{"compound": "tungsten molybdenum oxide W2MoO7", "space_group": "P1, triclinic", "method": "r2SCAN+U+rVV10", "maximum on-site magnetic moment [μB]": 1.70, "magnetization [T]": 0.25}
{"compound": "yttrium copper zinc arsenide YCuZnAs2", "space_group": "P3m1, trigonal", "method": "r2SCAN", "magnetization M [μB per atom]": 0.00}
{"compound": "CrCoIrPdPtZn3", "space_group": "P4mm, tetragonal", "method": "r2SCAN", "V/N [Å3/atom]": 13.5}
{"compound": "half-Heusler MnNiAs", "method": "r2SCAN", "maximum on-site magnetic moment [μB]": 3.74, "magnetization [T]": 1.06, "abs(P(EF)) [%]": 81, "ferromagnetic stabilization energy relative to the lowest competing magnetic order [meV per magnetic atom]": 189}
{"compound": "titanium nitride Ti3N2", "space_group": "Cmc21, orthorhombic", "system": "nonmagnetic calculation", "method": "r2SCAN", "V/N [Å3/atom]": 11.2}
{"compound": "HfMn3N", "space_group": "Pm-3m", "method": "r2SCAN", "shear modulus of elasticity [GPa]": 81, "elastic modulus (E) [GPa]": 205}
{"compound": "CaGeO2(O2)", "space_group": "P2/c, monoclinic", "method": "r2SCAN", "V/N [Å3/atom]": 13.8}
{"compound": "Rh2SbTe6", "space_group": "Pm, monoclinic", "method": "r2SCAN+rVV10", "enthalpy of formation [eV atom⁻¹]": -0.31}
{"compound": "calcium zinc oxide Ca3Zn2O5", "space_group": "R-3m, rhombohedral", "method": "r2SCAN", "magnetization M [μB per atom]": 0.00}
{"compound": "yttrium platinum oxide Y2PtO5", "space_group": "Pbcn, orthorhombic", "method": "r2SCAN", "magnetization M [μB per atom]": 0.00}
{"compound": "Mn2Pd", "space_group": "Pnma", "method": "r2SCAN", "V/N [Å3/atom]": 14.8}
{"compound": "calcium gallium bismuth arsenide CaGa2BiAs", "space_group": "P21/m, monoclinic", "method": "r2SCAN+rVV10", "enthalpy of formation [eV atom⁻¹]": -0.55}
{"compound": "titanium molybdenum germanide Ti6Mo2Ge", "space_group": "R-3, rhombohedral", "system": "(2-1-13) surface", "method": "r2SCAN", "work function φ [eV]": 3.96}
{"compound": "barium copper telluride BaCu2Te2", "space_group": "I4/mmm, tetragonal", "system": "(102) surface", "method": "r2SCAN+rVV10", "surface energy γ [J/m^2]": 0.44}
{"compound": "Sc3Co3Ga2Sn", "space_group": "P-62m", "method": "r2SCAN", "theoretical density [g/cm^3]": 6.28, "atomization energy per atom [eV atom⁻¹]": 4.32, "D(EF) [per eV per atom]": 0.42}
{"compound": "TbMo6S8", "space_group": "R-3", "method": "r2SCAN", "theoretical density [g/cm^3]": 6.03, "energy relative to competing phases [meV atom⁻¹]": -32, "D(EF) [per eV per atom]": 0.37}